First-principles data

compound	symmetry	theory	calculated band gap [eV]
CaGaGeN3	Cc	DFT-HSE06	3.87
Zn2Ni(BF4)2F6	No. 147	DFT-HSE06	3.43
Rb2TlAs2Cl9	No. 164	DFT-HSE06	3.07
Ca3Cu4MgN4	No. 115	DFT-HSE06	1.36